Calculations on the gas-phase reaction of the acetylacetonate complex Ir(acac)(CO)2 with HBr to form IrBr(CO)2 and enol acetylacetone (Hacac: acetylacetone (enol), acac: acetylacetonate) with PW6B95-D3(BJ)//ωB97X-D3(BJ) (remark: the same calculation in ωB97M-V missed its lab check on activation energies; the saddle lies below the separated products) yield an enthalpy of the singlet transition state relative to the separated reactants at 298 K of 61.3 kJ/mol.
With PBE0-D3(BJ)//ωB97X-D3(BJ), we obtain for vapor-phase SiF2 insertion into a bond of GeH4 producing GeH3SiHF2 (remark: the same calculation in ωB97M-V missed its lab check on activation energies) an enthalpy of the singlet transition state relative to the separated reactants at 298 K of 106.6 kJ/mol.
Calculations on the gas-phase ligand-exchange reaction HfH3F + SiH4 → HfH4 + SiH3F with PBE0-D3(BJ)//ωB97X-D3(BJ) (remark: not checked against measurements; the saddle lies below the separated products) yield an enthalpy of the singlet transition state relative to the separated reactants at 298 K of 99.9 kJ/mol.